According to HSE06, amorphous indium zinc oxide (In:Zn = 2:1 in atomic ratio) with interstitial chlorine (at a site where it rests at charge -1 as a chloride ion, with Cl bonded to Zn at 2.41 Å, Zn at 2.56 Å, In at 2.70 Å, In at 2.72 Å, In at 2.97 Å, Fermi level at the conduction band minimum, against ½Cl2) (remark: a learned potential made the glass; not checked against measurements; one site in one model) has a formation energy (charge -1) of -0.12 eV.
At the r²SCAN+rVV10 level, Al in place of Hf paired with a vacancy of O at the 180° domain wall on (010) in polar orthorhombic (Pca21) Hf0.5Zr0.5O2 (with the tetragonal pattern kept and the polar layers in register, cations ordered in planes that alternate along c, charge +1, defect at (0, 0, 0) and (0.25, -0.25, -0.25) of the non-polar parent's cell, 3-fold O site, one defect per 53 Å² of wall, wall moving with oxygen staying in its cation tetrahedron) (remark: not checked against measurements; the wall slides freely from some places; uncorrected for its images' field, which can attract the wall) shows a highest overall climb for the wall to pass the defect (easier direction) of 0.419 eV and a highest overall climb for the wall to pass the defect (harder direction) of 0.559 eV.
According to GGA-PBEsol, La-doped polar orthorhombic Hf<sub>0.5</sub>Zr<sub>0.5</sub>O<sub>2</sub> (Pca2₁) with La on 6.25% of cation sites and charge-compensating vacancies on 1.56% of O sites ((111) film at -2% biaxial strain, one quasi-random Hf15Zr15La2O63 cell, uniform polarization reversal with the polar and spacer layers swapping roles) (remark: not checked against measurements) has an energy of the reversed state relative to the start, with the dopants left in place of 31.9 meV per formula unit and a spontaneous polarization (half the charge switched along c) of 50.7 μC/cm².
According to r²SCAN on HSE06 geometries, the V<sub>Hf</sub>–V<sub>O</sub> pair in ferroelectric orthorhombic HfO<sub>2</sub> (charge -3, spin 1/2, on the O site with 3 Hf at a mean 2.10 Å, about C1 symmetry, nucleus: O with 2 Hf at 1.93 to 1.99 Å, 3.16 Å from the atom with the most spin) (remark: the electron may be partly the host's own) has a quadrupole coupling eQVzz/h of ¹⁷O of -0.92 MHz and a net spin on the atom (in its Voronoi cell) of 0.036 electrons.
According to r²SCAN, an interstitial N solute at the [1-10] Σ9 (221) symmetric tilt grain boundary in CsCl-type RuAl (most stable interstitial site, one solute atom per 0.80 nm²) (remark: not checked against measurements) has a segregation energy from an interstitial site in bulk RuAl (negative if bound) of -0.64 eV.
At the r²SCAN level, an In atom (bonded to 5 O; to 6 O without the defect; 3.96 Å from the defect) at interstitial H (charge -1; as a hydroxyl; nearest metals Zn at 2.4 Å, Ga at 2.4 Å, Ga at 2.8 Å, Ga at 3.4 Å and Ga at 3.6 Å) in a-InGaZnO<sub>4</sub> obtained at a quenching rate of 270 K ps⁻¹ (remark: such values missed their lab check, which had only other elements; a learned potential made the glass; metals trap two of the electrons, and in HSE06 such forms are almost never as stable as charge +1; includes a lasting rearrangement of the glass) shows a quadrupole coupling C_Q of ¹¹⁵In of 201 MHz and a field-gradient asymmetry η of 0.11.
According to rev-vdW-DF2//r²SCAN+rVV10, O2 adsorbed on amorphous Si3N4 with 4.3 NH2 and 4.3 NH per nm² (coverage 0.86 per nm², reacted: split into O (on N) and O (on Si), 1 O-O bond opened) (remark: not checked against measurements; one small patch, and a learned potential made the glass; the surface is metastable, as it has a lower form; other products may be lower) has a reactive adsorption energy from the gas (negative if exothermic) of -0.53 eV.
According to rev-vdW-DF2, MoO<sub>2</sub>Cl<sub>2</sub>* on tetragonal MoSi<sub>2</sub>(110) (Mo/Si termination) has a shortest bond from adsorbate Mo to surface Si of 2.42 Å, a shortest bond from adsorbate Mo to surface Mo of 2.84 Å, a shortest bond from adsorbate Cl to surface Mo of 2.52 Å, a shortest bond from adsorbate O to surface Si of 1.74 Å, a shortest bond from adsorbate O to surface Mo of 2.02 Å and a longest Mo-Cl bond length within the adsorbate of 2.59 Å.
According to HSE06, N_i in a supercell of m-HfO<sub>2</sub>(001) between TiN(111) electrode slabs (1.4 Å from the electrode's outer plane at interface 1, 6.3×10¹³ per cm²) (remark: one site in one model; only its sign was checked against measurements) has a shift of the electron barrier (positive if the effective work function rises) of -0.04 eV.
According to HSE06, tetragonal (P42/nmc) HfO2 with In on 6.25% of the cation sites and compensating vacancies on 1.56% of the O sites (stress-free, one quasi-random Hf30In2O63 cell) (remark: not checked against measurements; the tetragonal cell is distorted, and is tetragonal only on average) has a computed band gap (counting any defect levels) of 5.21 eV.
According to PW6B95-D3(BJ)//ωB97X-D3(BJ), the gas-phase proton-transfer reaction Zn(C<sub>2</sub>H<sub>5</sub>)<sub>2</sub> + HI → Zn(C<sub>2</sub>H<sub>5</sub>)I + C<sub>2</sub>H<sub>6</sub> (remark: the same calculation in ωB97M-V missed its lab check on activation energies) has an activation enthalpy at 298 K (from separated reactants, singlet path) of 12.5 kJ/mol.
At the PBEsol + Boltzmann transport with a constant mean free path level, Mg<sub>2</sub>Ga<sub>5</sub> in I4/mmm (r2SCAN structure) (remark: not checked against measurements) shows a transverse orbital magnetoresistance Δρ/ρ (averaged over three axes, with field times mean free path at 100 T nm) of 3.8 %, a transverse orbital magnetoresistance Δρ/ρ (averaged over three axes, with field times mean free path at 1000 T nm) of 73 %, a longitudinal orbital magnetoresistance Δρ/ρ (averaged over three axes, with field times mean free path at 100 T nm) of 1.6 % and a longitudinal orbital magnetoresistance Δρ/ρ (averaged over three axes, with field times mean free path at 1000 T nm) of 24 %.
According to r²SCAN+rVV10, the reaction aniline → C6H6N* + H* (by C-H scission) on pristine Cu(100) (1.01 nm² cell) (remark: not checked against measurements) has a reaction energy (from the separated reactants to the adsorbed products) of -0.84 eV.
According to LDA, Ruddlesden-Popper Sr2TiO4 with 1 Ba for Sr in 4 formula units (stress-free, space group P4mm, the ideal Ruddlesden-Popper cell's axes a ≤ b) (remark: the same calculation in r2SCAN+rVV10 missed its lab check) has a soft-mode frequency along a of 121 cm-1, a soft-mode frequency along b of 121 cm-1, a soft-mode frequency along c of 218 cm-1, a soft-mode share of the ionic permittivity along a of 0.46, a soft-mode share of the ionic permittivity along b of 0.46 and a soft-mode share of the ionic permittivity along c of 0.33.
At the PBE0-D3(BJ)//ωB97X-D3(BJ) level, the gas-phase dissociative electron attachment e⁻ + SiH2MeCl → SiHMeCl⁻ + H (remark: not checked against measurements) shows a thermochemical threshold energy at 0 K of 2.21 eV.
According to ωB97M-V//PBE0-D3(BJ), the gas-phase reaction CH3CH(CH3)NCHCH3 → CH3CHCH2 + CH3CHNH (remark: not checked against measurements) has a reaction enthalpy at 298 K of 89.9 kJ/mol.
According to LDA on r²SCAN+rVV10 geometries, a metal-ferroelectric-metal stack of (001)-oriented P4mm BaTiO<sub>3</sub> and Rh(001) electrodes at zero bias (16 cation planes thick, ending in TiO2 below and BaO above, fcc Rh strained to fit the film, abrupt single-domain model, polarized toward the top interface, reached by spontaneous reversal from the opposite polarity) (remark: the same calculation in HSE06 missed its lab check) has an electron barrier (interface that the polarization points away from) of 0.32 eV, an electron barrier (interface that the polarization points toward) of 0.55 eV, a hole barrier (interface that the polarization points away from) of 1.46 eV and a hole barrier (interface that the polarization points toward) of 1.23 eV.
According to RPBE//rev-vdW-DF2, CH3N adsorbed on Si-terminated Mo3Si(110) (remark: the same calculation in rev-vdW-DF2 missed its lab check) has a formation energy (against CH4(g), NH3(g) and H2(g)) of 1.16 eV.
According to LAK on r²SCAN+rVV10 geometries, 2H-MoS2 (P63/mmc) with Nb on 12.5% of the Mo sites (2.3×10²¹ cm⁻³) (bulk layered crystal, periodic array of neutral dopants, at the undoped r2SCAN+rVV10 lattice, no spin-orbit coupling) (remark: the same calculation in HSE06 missed its lab check; the band is ill-defined at some k-points) has an optical effective mass of the holes of 0.933 m_e and a unscreened plasma energy of 1.85 eV.
According to ωB97M-V/SMD//B3LYP-D4 with 12 explicit outer waters, [Cd(H<sub>2</sub>O)<sub>7</sub>]²⁺ + C<sub>3</sub>H<sub>3</sub>N<sub>2</sub>⁻ = [Cd(C<sub>3</sub>H<sub>3</sub>N<sub>2</sub>)(H<sub>2</sub>O)<sub>5</sub>]⁺ + 2 H<sub>2</sub>O (aqueous) (ligand, in any protonation state: pyrazole) (remark: this method missed its lab check; the method's mean absolute error on like measurements is 1.8 log units) has a log10 of the binding constant at 25 °C of 6.7 and a standard Gibbs energy of reaction at 25 °C of -38.4 kJ/mol.
At the rev-vdW-DF2//r²SCAN+rVV10 level, the reaction Mg* + Ga(CH3)3(g) → [1 Ga in Mg's place, with 1 CH3 adsorbed]* + Mg(CH3)2(g) at a top Mg atom (originally bonded to 5 O) on bare MgO(100) (1.41 nm² cell) (remark: not checked against measurements) shows a reaction energy of the conversion of 2.69 eV.
At the transition-state theory on r²SCAN+rVV10 level, the reaction O-GaMe2* + H2O → O-GaMe(OH)* + CH4 (co-reactant's ligand exchange; following O-H* + GaMe3 → O-GaMe2* + CH4; the grafted Ga is bonded to one O and one OH of the surface) on hydroxylated bixbyite In2O3(111), with 3.4 bridging OH per nm² (1.78 nm² cell) (remark: this method missed its lab check on barriers; the barrier may be largely the molecule's release from another site) shows a log10 of the rate constant of crossing the barrier in s⁻¹ (from the adsorbed state, 400 °C) of 3.4.
At the r²SCAN+rVV10 level, the reaction Zr* + pyridine(g) → Zr(py)* (py = pyridine) at a top Zr atom (originally bonded to already come out onto the surface, 6.4 Å from its site, and has 6 F) on fluorinated (-111)-oriented slab of monoclinic ZrO<sub>2</sub> with 18.0 × 10¹⁴ fluorine atoms per cm² (in a rebuilt form of the surface, 1.33 nm² cell) (remark: not checked against measurements; includes a rearrangement of the surface; the surface has many rebuilt forms, and lower ones may exist; the surface is metastable, as it has a lower form) shows a reaction energy of the ligand's uptake of -1.74 eV.
At the HSE06 level, As<sub>i</sub> in Si (charge 0, spin 1/2, about Cs symmetry, nucleus: As with 3 Si at 2.27 to 2.71 Å, part of the defect and with the most spin) (remark: the isotropic part lacks core polarization; in a test radical the isotropic part was over 25% off the all-electron value) shows a principal ⁷⁵As hyperfine value (smallest in size) of -136 MHz, a principal ⁷⁵As hyperfine value (middle in size) of -141 MHz and a principal ⁷⁵As hyperfine value (largest in size) of 311 MHz.
At the r²SCAN+rVV10 level, the ligand transfer F* + AlCl(CH3)2 → Cl* + AlF(CH3)2, which hands Cl to a top Al atom (originally bonded to 3 O and 3 F; already with 2 Cl in place of as many F) on surface-fluorinated α-Al<sub>2</sub>O<sub>3</sub>(0001), 15.3 F nm⁻² (1.37 nm² cell) (remark: not checked against measurements; a surface atom is also pulled from its site) shows a reaction energy (from the separated reactants to the adsorbed products, before desorption) of 0.18 eV.
At the transition-state theory on rev-vdW-DF2//r²SCAN+rVV10 (no better than guessing on published processes) level, the initial uptake of tricarbonyl(2,3-dimethylbutadiene)ruthenium after the inhibitor (dimethylamino)trimethylsilane (100 Pa; a layer with a one-molecule gap in each cell wherever it stays, which leaves SiOCH with none) on bare Ru(0001) versus methylated amorphous SiO<sub>2</sub> (a model of SiOCH), with 2.8 Si-CH<sub>3</sub> and 1.4 OH per nm² (precursor at 10 Pa) (remark: this method missed its lab check on sticking probabilities; first steps on ideal surfaces, not a film's selectivity; one patch of a glass that a learned potential made; the slab may have a lower form; this approach missed its lab check on selectivity; uptake on Ru(0001) may be too high; uptake on SiOCH may be too low) shows a log10 of the uptake rate on Ru(0001) over that on SiOCH (150 °C) of 14.3.
At the RPBE//rev-vdW-DF2 level, the reaction Ti(C6H6)2(g) + 1/2 [AlCl3]2(g) + 3/2 H2(g) → TiAl(s) + 2 C6H6(g) + 3 HCl(g) (remark: this method missed its lab check, putting depositions too far uphill) shows an electronic reaction energy of 2.10 eV, a reaction free energy with each gas at 1 bar (200 °C) of 0.73 eV, a reaction free energy with each gas at 1 bar (300 °C) of 0.44 eV and a reaction free energy with each gas at 1 bar (400 °C) of 0.16 eV.
At the rev-vdW-DF2//r²SCAN+rVV10 level, the reaction [C4H7O]* + RuCp2 → C5H5* + [C4H7O]Ru(C5H5)* (RuCp2 = bis(cyclopentadienyl)ruthenium) at a full inhibitor layer of butanal (bound by butanal → C4H7O* + ½ H2; 5.6 per nm²), less one molecule per cell, on bare TiN(100) (1.78 nm² cell) (remark: not checked against measurements; from a constrained structure, not a true saddle; the constraint may raise the top) shows a transition-state energy (relative to the separated reactants) of 3.18 eV and an activation barrier (from the adsorbed state) of 3.66 eV.
At the r²SCAN level, an ordered alloy with Sn on 1 of 16 C sites in C in Fd-3m (neutral C15Sn cell of symmetry F-43m, in tension along [111], other stresses relaxed) shows a distance between the C-C neighbours that the load stretches most (at 0% tensile strain) of 1.707 Å, a distance between the C-C neighbours that the load stretches most (at 1% tensile strain) of 1.741 Å, a distance between the C-C neighbours that the load stretches most (at 2.5% tensile strain) of 1.801 Å, a distance between the C-C neighbours that the load stretches most (at 3.8% tensile strain) of 1.860 Å, a distance between the C-C neighbours that the load stretches most (at 4.4% tensile strain) of 1.893 Å and a distance between the C-C neighbours that the load stretches most (at 5% tensile strain) of 1.930 Å.
According to TASK on r²SCAN geometries, SnO2 (P42/mnm) with W on 3.12% of the Sn sites (8.6×10²⁰ cm⁻³) (periodic array of neutral dopants, at the undoped r2SCAN lattice, no spin-orbit coupling) (remark: the same calculation in HSE06 missed its lab check; dopant states pin the Fermi level, so the carrier count is an estimate) has an optical effective mass along c (undoped host with as many electrons in rigid bands) of 0.312 m_e and an optical effective mass perpendicular to c (undoped host with as many electrons in rigid bands) of 0.377 m_e.
At the r²SCAN-D4/SMD//B3LYP-D4 level, the reaction in water of the H<sub>2</sub>PO<sub>4</sub>⁻ anion with the silicon nitride model compound SiF<sub>3</sub>-N(SiH<sub>3</sub>)<sub>2</sub> to break the Si–N bond (3 further explicit waters, etchant at 1 mol/L, associative path) (remark: this method missed its lab check) shows a Gibbs energy of the third intermediate relative to the separated reactants (adduct, 25 °C) of -3.8 kJ/mol, a Gibbs energy of the fourth transition state relative to the separated reactants (H transfer, 25 °C) of 0.0 kJ/mol, a Gibbs energy of the fourth intermediate relative to the separated reactants (adduct, 25 °C) of -20.5 kJ/mol, a Gibbs energy of the fifth intermediate relative to the separated reactants (adduct, 25 °C) of -24.0 kJ/mol, a Gibbs energy of the sixth transition state relative to the separated reactants (Si-N breaks, 25 °C) of -18.7 kJ/mol and a Gibbs energy of the product complex relative to the separated reactants (25 °C) of -42.3 kJ/mol.
According to optB88-vdW//rev-vdW-DF2, adsorbed PO on the Ru/Si-terminated (110) surface of CsCl-type RuSi (remark: the same calculation in rev-vdW-DF2 missed its lab check) has a formation energy (against H2O(g), PH3(g) and H2(g)) of -1.12 eV.